Computed values

PBEsol run on RuAgO4 in P-1 finished: formation energy per atom = -0.58 eV per atom
r²SCAN run on Y2Rh3Si in R-3m finished: unit-cell parameter a = 5.553 angstrom, c-axis lattice parameter = 11.60 angstrom
r²SCAN run on GdS2 in P21/c, (001) surface, 15.5 Å film finished: valence band maximum below the vacuum level = 5.29 eV
MACE-MPA-0 (machine-learned potential) run on Zr2O in Pnnm, (010) surface, 8.5 Å film (remark: doubtful) finished: surface energy γ = 1.96 J/m²